MoWSe<sub>3</sub>Te (space group P2/m), two-dimensional (2D) nanosheet, 1-layer-thick film; DFT-PBE (remark: doubtful); ionization potential 4.83 eV